At the r2SCAN ΔSCF on r2SCAN+rVV10 geometries level, a surface Hf atom (bonded to 4 F and 4 O; 2.3 Å below the adsorbate-free surface's top heavy atom) beside intact adsorbed EtOH on fluorinated m-HfO$_{2}$($\bar{1}$11) at a coverage of 18.3 F atoms nm⁻² (adsorbate coverage of 0.76 per nm²) (remark: its lab check passed, but had no case like this; the surface is metastable, as it has a lower form; its calibration, in a metal, may not carry over; a bond of the surface opens; less sure for a transition metal in a compound) shows a binding energy E$_{b}$ of the hafnium 4f7/2 level with respect to the vacuum level of the surface without adsorbates (calibrated to one measured line) of 24.86 eV.